Relaxed structures from a DFT study of these cases:
- C on O's site with added H near the interface of amorphous Al2O3 on amorphous In3GaZn2O8
- C on O's site near the interface of amorphous Al2O3 on amorphous In3GaZn2O8

They can include metastable forms and reference structures, such as a clean host or a free molecule. Learned potentials proposed many of the starting structures, and made any amorphous part.

A periodic cell (Al52CGa10In30O157Zn20, charge +1, net moment 1 μB), relaxed in r2SCAN:
270
Lattice="11 0 0 0 11 0 0 0 26.1985" pbc="T T T"
O 0.398 10.138 0.203
In 8.307 3.515 0.329
O 7.558 9.458 0.258
In 2.542 3.748 0.592
O 5.576 7.11 0.585
Zn 3.593 0.372 0.779
Zn 6.948 0.217 0.86
O 9.27 5.197 0.974
Ga 5.739 5.226 1.056
In 3.51 7.448 1.106
In 9.421 9.16 1.12
O 5.98 3.185 1.158
O 1.371 7.775 1.184
O 3.857 5.204 1.413
In 0.125 6.071 1.418
Zn 0.042 2.495 1.589
O 9.178 2.272 1.724
O 3.289 9.7 1.73
O 3.292 2.068 1.906
Zn 1.352 9.762 1.964
O 1.043 4.025 2.271
O 9.416 7.512 2.418
O 5.843 0.12 2.459
O 0.846 0.851 2.562
O 8.827 10.578 2.573
Zn 8.458 5.734 2.665
In 5.323 2.137 2.808
O 6.534 5.622 2.757
O 3.976 7.258 3.172
Zn 4.074 5.163 3.408
Ga 10.313 0.164 3.495
Ga 2.331 1.589 3.459
Zn 8.844 2.753 3.541
O 0.559 6.547 3.617
O 0.202 9.486 3.601
In 4.288 9.498 3.558
O 7.142 1.988 3.973
O 9.414 4.534 4.009
Ga 10.159 7.749 4.118
O 4.673 3.522 4.229
O 6.134 8.946 4.246
In 7.242 10.723 4.171
O 3.55 0.423 4.264
In 0.614 4.469 4.311
Zn 2.321 7.14 4.264
In 6.362 6.89 4.552
O 10.004 1.522 4.654
O 2.627 5.309 4.834
O 1.734 2.608 4.877
O 8.493 7.138 5.024
O 2.942 8.749 5.177
Zn 1.158 9.496 5.321
O 8.786 10.181 5.599
In 6.279 2.886 5.662
O 6.798 4.999 5.703
O 10.807 8.126 5.879
O 6.32 0.538 6.027
In 8.908 5.04 6.042
Zn 4.258 0.536 6.054
In 3.101 3.89 6.188
O 0.054 4.849 6.317
O 5.134 6.965 6.29
In 9.053 1.05 6.504
Zn 1.112 1.585 6.457
O 4.471 2.393 6.658
O 8.109 2.978 6.811
In 8.815 8.432 6.834
O 1.287 10.665 6.796
Zn 0.354 6.592 7.041
In 3.852 8.314 7.094
Zn 5.788 5.485 7.32
O 10.601 1.749 7.597
O 4.235 10.359 7.642
O 2.037 2.845 7.712
O 9.319 6.462 7.661
O 1.76 7.808 7.805
O 7.1 8.794 7.995
In 6.351 10.805 8.043
O 4.099 4.723 8.09
Ga 0.896 9.522 8.144
O 8.267 0.598 8.474
In 3.873 2.54 8.734
O 10.125 9.191 8.661
In 7.692 2.793 8.906
O 6.767 4.821 8.933
O 5.84 1.741 8.98
In 0.283 2.958 9.055
Zn 8.572 5.612 9.221
O 4.28 8.086 9.235
O 9.413 3.887 9.749
Zn 2.252 7.528 9.73
O 1.712 9.683 9.813
In 6.449 8.194 9.879
In 3.841 10.158 9.889
In 4.763 5.169 10.046
O 3.087 1.122 10.107
Ga 10.092 8.049 10.136
O 5.967 10.232 10.246
In 9.139 0.138 10.284
O 1.67 3.642 10.393
O 0.449 6.868 10.393
O 8.424 7.24 10.363
O 10.723 1.399 10.546
Zn 1.329 0.371 10.771
O 4.484 3.256 10.772
Zn 5.877 1.72 10.977
O 7.877 1.793 10.965
O 3.119 6.303 11.004
O 5.926 6.506 11.113
O 9.895 9.43 11.462
Ga 2.835 2.653 11.602
In 1.325 5.312 11.635
In 9.249 3.133 11.875
O 3.615 9.474 12.009
Zn 7.756 6.45 12.061
In 4.397 7.457 12.26
O 1.918 1.198 12.457
O 7.825 4.612 12.563
O 6.163 8.557 12.627
O 5.104 1.216 12.67
O 10.735 4.417 12.656
Zn 5.403 10.335 12.733
O 2.62 4.056 12.807
Ga 10.056 8.527 13.082
O 9.814 1.725 13.439
O 0.626 7.618 13.418
O 8.601 7.532 13.504
In 2.269 9.264 13.599
Ga 0.594 1.234 13.718
O 3.371 7.441 14.021
O 5.331 3.934 14.081
Al 7.074 4.281 14.092
Ga 5.619 2.072 14.173
Al 0.152 4.07 14.321
Zn 3.521 4.584 14.347
O 7.401 2.577 14.437
C 0.524 10.392 14.382
In 7.033 8.519 14.506
O 10.277 9.73 14.624
O 6.352 10.486 14.594
O 0.959 2.622 14.854
O 1.346 5.241 14.86
Al 0.826 6.882 15.026
O 9.661 4.252 15.295
O 7.261 5.585 15.322
In 8.995 1.721 15.39
O 3.171 9.448 15.61
O 10.206 7.106 15.801
O 5.171 1.576 15.924
O 4.011 5.79 15.931
Al 8.979 5.776 15.905
Al 3.66 7.654 15.872
O 5.675 7.671 15.914
Al 6.151 0.093 16.217
Al 9.93 8.835 16.271
O 2.967 3.506 16.36
Al 5.735 5.854 16.428
O 1.931 7.118 16.35
O 8.175 8.651 16.46
Al 1.971 10.334 16.494
Al 1.286 2.573 16.649
Al 2.257 5.222 16.617
O 7.827 0.493 16.705
O 2.083 1.015 16.854
O 10.436 2.03 16.902
Al 4.503 2.883 16.991
O 0.371 9.602 17.019
O 5.733 4.184 17.242
O 0.636 4.286 17.196
O 5.57 9.857 17.345
Al 9.879 3.663 17.443
Al 6.665 8.321 17.431
O 8.886 5.187 17.567
O 8.075 2.87 17.776
O 6.679 6.459 17.92
O 3.943 7.761 17.86
Al 7.294 4.427 18.109
O 2.669 10.165 18.241
Al 7.941 1.212 18.337
O 2.553 5.329 18.396
Al 4.223 9.384 18.384
O 4.216 1.984 18.464
Al 2.564 1.072 18.756
O 1.463 2.533 18.753
Al 0.854 9.561 18.785
Al 2.764 6.964 18.921
Al 1.159 4.378 19.09
O 6.507 0.587 19.183
O 1.365 7.959 19.247
O 6.914 8.591 19.202
O 10.183 3.479 19.261
O 9.343 0.84 19.363
O 10.181 9.068 19.35
O 0.85 0.199 19.544
Al 10.892 1.833 19.494
O 0.056 5.724 19.538
Al 7.243 6.84 19.663
O 7.507 4.717 19.862
Al 5.089 1.516 19.97
Al 9.441 5.022 20.032
Al 10.681 7.408 19.98
O 8.934 6.798 20.067
O 4.596 9.352 20.157
Al 6.425 9.989 20.328
Al 9.483 10.342 20.308
O 3.384 0.831 20.417
O 3.493 6.776 20.524
O 5.972 6.404 20.836
O 5.915 2.828 20.944
O 1.907 4.279 20.858
O 7.993 10.218 21.135
O 0.467 1.912 21.24
Al 6.138 4.646 21.288
Al 4.861 7.748 21.315
O 5.588 0.349 21.416
Al 0.973 0.209 21.491
O 2.071 9.817 21.544
Al 3.805 10.429 21.532
Al 2.98 5.49 21.601
O 9.784 4.677 21.745
O 0.134 7.434 21.694
O 10.435 10.42 21.764
O 6.214 8.758 21.968
Al 1.409 3.092 22.07
O 4.396 4.574 22.177
Al 6.463 1.69 22.275
Al 1.712 8.16 22.407
Al 0.162 5.764 22.583
O 3.66 8.326 22.572
O 8.151 2.159 22.679
Al 7.587 9.514 22.702
O 7.176 4.791 22.809
O 1.956 6.322 22.762
Al 8.73 3.886 22.916
O 2.809 2.403 22.958
O 0.718 4.067 23.306
O 3.984 10.903 23.336
O 1.034 0.445 23.435
Al 4.162 3.407 23.498
O 9.024 8.865 23.504
Al 10.485 9.991 23.461
O 7.057 0.007 23.649
O 5.595 2.367 23.684
Al 2.666 0.892 23.893
O 0.785 8.819 23.887
O 10.137 5.933 24.016
O 5.045 6.44 24
Al 8.404 1.278 24.249
Al 6.571 5.726 24.222
Al 4.152 7.886 24.206
Al 5.406 10.765 24.398
Al 9.318 7.369 24.5
O 9.834 0.304 24.576
O 9.303 3.452 24.555
O 7.597 7.065 24.84
O 5.402 9.057 24.822
Al 10.994 4.086 24.906
O 4.013 3.398 25.275
Al 0.514 0.712 25.367
O 2.835 8.037 25.35
O 2.336 0.755 25.575
Al 5.681 2.587 25.604
O 6.575 4.563 25.558
O 7.454 1.757 25.668
Al 1.044 8.454 25.658
O 0.398 2.46 25.823
Al 6.572 8.167 25.827
O 5.179 0.755 25.851
O 10.275 7.85 25.886
O 1.061 5.041 25.969

A periodic cell (Al52CGa10In30O157Zn20), relaxed in r2SCAN:
270
Lattice="11 0 0 0 11 0 0 0 26.1985" pbc="T T T"
O 0.348 10.067 0.217
In 8.304 3.513 0.335
O 7.551 9.47 0.273
In 2.559 3.765 0.634
O 5.586 7.13 0.727
Zn 6.941 0.235 0.837
Zn 3.607 0.339 0.761
O 9.225 5.188 1.046
Ga 5.745 5.23 1.068
In 3.493 7.447 1.131
In 9.412 9.131 1.097
O 5.965 3.18 1.162
O 1.329 7.74 1.22
O 3.857 5.218 1.435
In 0.085 6.042 1.409
Zn 0.064 2.452 1.591
O 9.2 2.253 1.701
O 3.274 9.688 1.745
O 3.282 2.049 1.894
Zn 1.342 9.724 1.966
O 1.032 4.012 2.272
O 5.836 0.112 2.445
O 9.407 7.521 2.429
O 0.861 0.816 2.548
O 8.835 10.56 2.563
Zn 8.436 5.75 2.717
In 5.306 2.124 2.792
O 6.512 5.594 2.803
O 3.963 7.284 3.201
Ga 2.327 1.576 3.448
Zn 4.116 5.206 3.418
Ga 10.316 0.147 3.478
Zn 8.861 2.777 3.501
O 0.55 6.549 3.64
O 0.213 9.479 3.623
In 4.292 9.504 3.561
O 7.154 2.008 3.913
O 9.426 4.54 4.034
Ga 10.171 7.768 4.118
In 7.265 10.738 4.139
O 4.674 3.534 4.205
O 3.559 0.43 4.261
In 0.622 4.476 4.319
Zn 2.304 7.162 4.277
O 6.143 8.971 4.251
O 10.031 1.547 4.587
In 6.375 6.922 4.551
O 2.637 5.329 4.814
O 1.756 2.617 4.856
O 8.511 7.166 5.017
O 2.927 8.777 5.2
Zn 1.152 9.53 5.356
In 6.314 2.944 5.587
O 8.827 10.214 5.572
O 6.82 5.049 5.678
O 10.816 8.152 5.903
Zn 4.321 0.574 6.02
O 6.358 0.564 5.972
In 3.14 3.906 6.14
In 8.934 5.059 6.061
O 0.088 4.888 6.332
O 5.141 6.998 6.279
In 9.124 1.105 6.443
Zn 1.159 1.618 6.466
O 4.537 2.432 6.611
O 8.116 3.017 6.73
In 8.841 8.455 6.809
O 1.188 10.704 6.837
Zn 0.366 6.623 7.062
In 3.864 8.342 7.093
Zn 5.833 5.53 7.302
O 10.604 2.015 7.465
O 4.313 10.39 7.601
O 2.107 2.864 7.681
O 9.332 6.5 7.662
O 1.75 7.848 7.841
O 7.137 8.832 7.94
O 4.133 4.77 8.042
In 6.436 10.845 7.978
Ga 0.887 9.551 8.201
O 8.335 0.658 8.383
In 3.967 2.616 8.664
In 7.733 2.838 8.82
O 10.134 9.288 8.829
O 5.901 1.76 8.939
O 6.801 4.875 8.894
In 0.334 3.111 9.001
O 4.362 8.149 9.201
Zn 8.601 5.667 9.255
O 9.406 3.908 9.665
Zn 2.218 7.626 9.768
In 6.536 8.184 9.818
O 1.814 9.743 9.805
In 3.969 10.219 9.82
O 3.225 1.167 9.98
In 4.735 5.324 9.99
In 9.23 0.133 10.174
O 1.787 3.915 10.245
O 10.798 1.439 10.33
O 6.16 10.235 10.277
O 8.462 7.286 10.395
Ga 10.098 8.154 10.354
O 0.463 6.999 10.546
Zn 1.435 0.525 10.572
O 4.572 3.37 10.71
O 7.879 1.725 10.901
Zn 5.891 1.846 10.933
O 3.135 6.446 10.981
O 5.932 6.582 11.075
Ga 2.88 2.962 11.456
O 9.879 9.589 11.586
In 1.346 5.444 11.741
In 9.21 3.025 11.778
O 3.879 9.757 11.951
Zn 7.773 6.547 12.143
O 2.008 1.483 12.224
In 4.391 7.707 12.189
O 10.928 3.894 12.341
Zn 5.963 10.362 12.426
O 7.974 4.651 12.521
O 6.319 8.484 12.645
O 5.238 1.236 12.692
O 2.766 4.205 12.799
O 9.967 1.494 13.274
Ga 9.921 9.053 13.373
In 3.344 0.164 13.461
O 8.738 7.636 13.526
Ga 0.765 1.753 13.624
O 0.505 5.96 13.678
O 3.674 6.934 13.887
Al 10.854 4.383 14.018
Zn 4.008 4.972 13.966
O 5.666 4.004 14.074
Ga 5.839 2.178 14.178
Al 7.53 4.289 14.195
O 0.634 8.653 14.185
O 7.644 2.485 14.435
O 6.428 10.501 14.507
In 7.054 8.467 14.586
O 0.872 3.216 14.787
C 1.605 0.505 14.919
O 9.362 4.561 14.918
O 9.401 9.993 14.893
Al 0.577 7.057 14.968
In 9.118 1.149 15.177
O 7.222 5.687 15.361
Al 1.378 9.693 15.448
Al 3.629 7.336 15.625
O 3.013 9.06 15.77
O 5.216 1.586 15.867
O 10.087 7.21 15.95
O 5.532 7.596 15.882
O 4.052 5.594 16.029
Al 8.89 5.911 15.982
O 1.892 6.66 16.012
Al 6.202 0.097 16.137
O 1.869 1.043 16.134
Al 5.756 5.763 16.443
Al 9.603 8.924 16.36
Al 1.189 2.662 16.521
O 2.927 3.395 16.498
O 7.907 8.488 16.603
O 7.829 0.425 16.748
O 10.355 2.077 16.667
Al 2.401 5.089 16.749
O 0.242 9.546 16.85
Al 4.502 2.807 17.011
O 0.602 4.313 17.176
O 5.424 9.901 17.154
O 5.757 4.073 17.263
Al 3.747 9.45 17.348
Al 9.793 3.546 17.491
O 8.857 5.092 17.538
Al 6.312 8.262 17.47
O 8.075 2.836 17.93
O 3.936 7.791 17.864
O 6.576 6.377 17.963
Al 7.259 4.387 18.173
O 2.59 10.398 18.182
Al 7.927 1.17 18.343
O 4.177 1.918 18.494
O 2.53 5.375 18.484
O 1.416 2.356 18.584
Al 0.868 9.643 18.577
Al 2.584 1.021 18.96
Al 2.813 7.047 18.987
O 6.455 0.585 19.124
Al 1.087 4.385 19.071
O 1.353 8.018 19.087
O 6.772 8.593 19.159
O 10.157 9.101 19.22
O 10.264 3.449 19.258
O 9.313 0.796 19.395
Al 10.892 1.766 19.533
O 0.017 5.747 19.506
O 0.815 0.142 19.615
Al 7.191 6.884 19.646
O 7.518 4.742 19.898
Al 10.686 7.458 19.88
Al 5.096 1.538 20.012
Al 9.405 5.067 20.006
O 8.906 6.85 19.991
Al 6.325 10.056 20.165
Al 9.407 10.249 20.302
O 4.69 9.329 20.494
O 3.395 0.877 20.559
O 3.437 6.816 20.603
O 1.877 4.22 20.826
O 5.937 6.436 20.834
O 5.891 2.916 20.925
O 7.875 9.968 21.076
O 0.478 1.871 21.249
Al 6.13 4.712 21.315
O 5.706 0.452 21.425
Al 0.911 0.142 21.522
Al 4.856 7.782 21.452
Al 2.914 5.477 21.593
O 0.13 7.468 21.609
O 2.052 9.791 21.595
Al 3.773 10.405 21.567
O 9.77 4.654 21.68
O 10.337 10.398 21.776
Al 1.385 3.072 22.083
O 4.352 4.617 22.207
Al 6.464 1.823 22.276
Al 1.691 8.12 22.422
Al 0.063 5.773 22.527
O 6.157 8.449 22.51
O 8.144 2.227 22.749
O 3.552 8.212 22.7
Al 7.515 9.429 22.727
O 7.156 4.849 22.848
O 1.833 6.245 22.753
O 2.779 2.429 23.022
Al 8.771 4.026 23.008
O 0.623 4.024 23.297
O 4.007 10.899 23.325
O 1.022 0.424 23.433
Al 4.128 3.461 23.54
O 8.983 8.84 23.53
Al 10.418 9.926 23.463
O 5.583 2.444 23.693
O 7.066 10.946 23.698
O 9.874 5.928 23.825
Al 2.667 0.867 23.885
O 0.735 8.779 23.898
Al 8.367 1.22 24.245
Al 6.525 5.752 24.272
O 4.928 6.328 24.253
Al 4.123 7.841 24.293
Al 5.405 10.708 24.41
Al 9.222 7.351 24.504
O 9.819 0.265 24.578
O 9.334 3.465 24.629
Al 0.06 3.878 24.936
O 7.53 7.076 24.938
O 5.26 9.064 25.026
Al 0.517 0.607 25.346
O 3.991 3.389 25.317
O 2.766 7.966 25.401
O 2.336 0.611 25.555
Al 5.675 2.59 25.603
O 6.591 4.561 25.59
O 7.45 1.751 25.672
Al 1.002 8.389 25.664
O 5.174 0.766 25.829
O 0.445 2.34 25.835
O 10.253 7.749 25.875
Al 6.519 8.182 25.91
O 1.009 4.965 25.96

A periodic cell (Al52CGa10In30O157Zn20), relaxed in r2SCAN:
270
Lattice="11 0 0 0 11 0 0 0 26.1985" pbc="T T T"
O 0.413 10.145 0.206
In 8.349 3.499 0.306
O 7.566 9.452 0.279
In 2.554 3.741 0.593
O 5.628 7.101 0.719
Zn 6.92 0.209 0.831
Zn 3.616 0.357 0.758
O 9.292 5.183 1.004
Ga 5.759 5.2 1.071
In 3.528 7.43 1.111
In 9.43 9.172 1.131
O 5.987 3.157 1.165
O 1.374 7.783 1.232
O 3.872 5.189 1.429
In 0.134 6.075 1.42
Zn 0.063 2.488 1.562
O 9.201 2.263 1.721
O 3.301 9.701 1.731
O 3.302 2.055 1.904
Zn 1.364 9.768 1.962
O 1.056 4.011 2.28
O 9.394 7.523 2.436
O 5.848 0.108 2.459
O 0.856 0.847 2.563
O 8.838 10.58 2.592
Zn 8.46 5.73 2.667
In 5.323 2.125 2.809
O 6.543 5.56 2.801
O 3.985 7.253 3.185
Zn 4.083 5.159 3.41
Ga 10.327 0.172 3.496
Ga 2.339 1.586 3.451
Zn 8.851 2.752 3.526
In 4.303 9.496 3.547
O 0.548 6.541 3.629
O 0.204 9.487 3.604
O 7.149 1.986 3.967
O 9.418 4.526 4.02
Ga 10.155 7.754 4.12
O 4.667 3.511 4.24
Zn 2.315 7.14 4.243
In 7.255 10.719 4.162
O 3.561 0.422 4.26
In 0.612 4.461 4.311
O 6.14 8.947 4.265
In 6.364 6.883 4.539
O 10.015 1.529 4.657
O 2.624 5.312 4.828
O 1.743 2.601 4.872
O 8.491 7.135 5.035
O 2.943 8.748 5.164
Zn 1.163 9.495 5.311
O 8.79 10.182 5.605
In 6.294 2.885 5.655
O 6.803 4.991 5.712
O 10.809 8.129 5.881
Zn 4.274 0.536 6.04
O 6.335 0.544 6.022
In 8.912 5.043 6.042
In 3.12 3.878 6.154
O 0.057 4.841 6.327
O 5.138 6.955 6.276
In 9.066 1.052 6.501
Zn 1.122 1.583 6.451
O 4.486 2.391 6.656
O 8.123 2.978 6.811
In 8.814 8.431 6.831
O 1.299 10.664 6.786
Zn 0.357 6.59 7.035
In 3.854 8.305 7.067
Zn 5.793 5.486 7.318
O 10.617 1.736 7.603
O 4.253 10.349 7.617
O 2.042 2.863 7.689
O 9.322 6.465 7.66
O 1.762 7.811 7.792
O 7.099 8.795 7.988
In 6.364 10.809 8.034
O 4.101 4.732 8.084
Ga 0.887 9.52 8.126
O 8.273 0.603 8.469
O 10.119 9.196 8.649
In 3.88 2.561 8.714
In 7.698 2.802 8.899
O 6.766 4.83 8.937
O 5.846 1.749 8.97
In 0.29 2.997 9.023
Zn 8.571 5.621 9.218
O 4.284 8.073 9.203
O 9.416 3.9 9.73
Zn 2.256 7.539 9.713
O 1.701 9.696 9.793
In 3.839 10.165 9.831
In 6.444 8.193 9.867
O 3.093 1.127 10.041
In 4.753 5.194 10.038
Ga 10.088 8.064 10.135
O 5.965 10.229 10.238
In 9.153 0.155 10.276
O 1.675 3.693 10.364
O 0.447 6.879 10.358
O 8.421 7.25 10.355
O 10.725 1.436 10.523
Zn 1.341 0.421 10.714
O 4.479 3.276 10.756
Zn 5.874 1.751 10.959
O 7.877 1.803 10.952
O 3.113 6.331 11.013
O 5.92 6.515 11.118
O 9.889 9.455 11.444
Ga 2.828 2.705 11.579
In 1.308 5.349 11.634
In 9.261 3.13 11.857
O 3.616 9.471 11.913
Zn 7.764 6.455 12.057
In 4.394 7.472 12.267
O 1.942 1.248 12.399
O 7.822 4.611 12.532
O 5.095 1.216 12.634
O 10.739 4.41 12.633
O 6.146 8.572 12.623
Zn 5.432 10.35 12.64
O 2.619 4.094 12.792
Ga 10.035 8.596 13.098
O 0.596 7.607 13.338
O 9.845 1.713 13.399
In 2.156 9.311 13.384
O 8.582 7.571 13.467
Ga 0.617 1.175 13.674
O 5.33 3.895 14.041
O 3.336 7.645 14.007
Ga 5.651 2.038 14.143
Al 7.066 4.269 14.059
Al 0.157 4.037 14.295
O 7.425 2.568 14.392
Zn 3.495 4.426 14.397
In 7.035 8.561 14.494
C 0.657 10.411 14.495
O 6.414 10.561 14.527
O 10.306 9.705 14.635
O 0.951 2.585 14.849
O 1.317 5.235 14.833
Al 0.786 6.881 14.962
O 9.651 4.231 15.24
O 7.248 5.573 15.286
In 9.054 1.77 15.354
O 10.176 7.097 15.749
O 3.995 5.788 15.849
Al 3.605 7.608 15.812
O 5.206 1.594 15.912
Al 8.973 5.754 15.865
O 5.654 7.678 15.859
O 3.187 9.484 15.943
Al 6.257 0.153 16.164
Al 1.652 10.409 16.229
O 2.966 3.508 16.336
O 1.895 7.118 16.28
Al 9.904 8.831 16.256
Al 5.721 5.865 16.391
O 8.143 8.656 16.424
Al 2.217 5.245 16.606
O 7.912 0.526 16.678
Al 1.276 2.555 16.67
O 2.048 0.977 16.889
O 10.431 2.047 16.92
Al 4.508 2.885 16.99
O 0.287 9.585 17.095
O 5.721 4.204 17.222
O 0.641 4.295 17.204
O 5.623 9.916 17.24
Al 6.614 8.333 17.402
Al 9.878 3.671 17.486
O 8.893 5.198 17.53
Al 3.955 9.508 17.571
O 8.067 2.904 17.762
O 3.972 7.779 17.786
O 6.674 6.468 17.882
Al 7.289 4.468 18.096
Al 7.981 1.248 18.316
O 2.57 5.394 18.371
O 4.193 2.003 18.459
O 2.672 10.207 18.456
Al 2.545 1.044 18.797
O 1.453 2.545 18.763
Al 0.903 9.587 18.827
Al 2.846 7.035 18.939
O 6.5 0.653 19.098
Al 1.222 4.401 19.105
O 6.939 8.637 19.128
O 1.374 7.94 19.219
O 10.139 3.47 19.286
O 9.299 0.836 19.431
O 10.226 9.086 19.434
Al 10.877 1.844 19.549
O 0.816 0.234 19.601
O 0.079 5.697 19.595
Al 7.26 6.9 19.625
O 7.521 4.747 19.846
Al 5.078 1.579 19.969
O 8.956 6.813 20.02
Al 10.716 7.413 19.981
Al 9.438 5.032 20.055
Al 6.389 10.102 20.132
O 4.758 9.342 20.43
Al 9.423 10.307 20.359
O 3.401 0.901 20.468
O 3.528 6.808 20.541
O 1.982 4.264 20.843
O 5.997 6.463 20.794
O 5.903 2.93 20.907
O 7.888 10.009 21.114
O 0.465 1.942 21.279
Al 6.152 4.732 21.277
O 5.689 0.46 21.386
Al 4.902 7.801 21.412
Al 0.936 0.218 21.533
Al 3.803 10.45 21.494
Al 2.995 5.524 21.596
O 2.062 9.829 21.564
O 0.129 7.458 21.708
O 9.75 4.705 21.775
O 10.361 10.477 21.821
Al 1.456 3.105 22.075
Al 6.443 1.82 22.24
O 4.424 4.654 22.206
Al 1.724 8.155 22.435
O 6.191 8.422 22.501
Al 0.152 5.778 22.58
O 8.14 2.149 22.72
O 1.926 6.295 22.748
O 3.598 8.236 22.661
Al 7.55 9.39 22.737
O 7.17 4.819 22.825
Al 8.719 3.886 22.948
O 2.854 2.446 22.983
O 0.72 4.072 23.289
O 4.027 10.9 23.301
O 1.069 0.481 23.439
Al 4.18 3.487 23.53
O 9.035 8.815 23.533
Al 10.452 9.941 23.484
O 5.615 2.439 23.683
O 7.076 10.893 23.709
Al 2.719 0.908 23.877
O 0.792 8.83 23.913
O 10.191 5.954 24.053
Al 8.348 1.147 24.235
Al 6.567 5.729 24.264
O 4.976 6.331 24.257
Al 4.153 7.835 24.262
Al 5.41 10.681 24.4
Al 9.314 7.346 24.549
O 9.844 0.281 24.581
O 9.324 3.534 24.577
Al 0.015 4.128 24.891
O 7.601 7.042 24.922
O 5.296 9.039 25.015
Al 0.543 0.715 25.327
O 4.032 3.399 25.304
O 2.805 7.982 25.388
O 2.368 0.747 25.558
Al 5.703 2.583 25.599
O 6.617 4.537 25.586
O 7.475 1.738 25.659
Al 1.048 8.451 25.681
O 5.196 0.75 25.819
O 0.424 2.465 25.806
O 10.286 7.841 25.925
Al 6.56 8.149 25.892
O 1.084 5.046 25.983
